DFT results

According to r²SCAN+rVV10, the band of the symmetric C-H stretch of CH2 bonded to C and N (2 modes per cell) at the reacting site after the step O-H* + Hf(NEtMe)4 → O-Hf(NEtMe)3* + HNEtMe on a-SiO2 surface at a coverage of 4.1 OH/nm² (1.5 nm² surface cell) (remark: such values missed their lab check in r2SCAN+rVV10; one small patch, and a learned potential made the glass; the product may have lower forms) has a minimum harmonic wavenumber among the band's modes of 2927 cm⁻¹ and a harmonic wavenumber of the highest mode in the band of 2943 cm⁻¹.

According to r²SCAN+rVV10, the band of the rock of CH3 bonded to Si (mixed with the wag of SiH2 bonded to C and Si; the higher in wavenumber of 2 such; 2 modes per cell) at the reacting site after the step SiH3CH3(g) → SiH2CH3* + H* (at two bonded surface atoms (bare Si and bare Si)) on Si(110) surface with all other sites capped by H (1.3 nm² surface cell) (remark: the product may have lower forms) has a minimum harmonic wavenumber among the band's modes of 867 cm⁻¹, a harmonic wavenumber of the highest mode in the band of 885 cm⁻¹, a harmonic vibrational wavenumber for light polarised along the surface normal of 868 cm⁻¹ and a harmonic wavenumber for an electric field parallel to the surface of 875 cm⁻¹.